Calculated properties

At the RPBE level, CrGaP (P$\bar{6}$2m, hexagonal) shows an average DOS within approximately ±0.2 eV of the Fermi level of 0.722 states/eV per atom, a spin polarisation of the electronic states near the Fermi level of -3.71 % and a largest on-site spin moment of 0.647 μB.